Computed values

r2SCAN+rVV10 run on CO/monolayer MoSe2, freestanding, coverage 0.66 per nm², intact finished: shortest nonbonded distance from adsorbate C to surface Se = 3.58 Å, largest change in C-O bond length on adsorption = 0.001 Å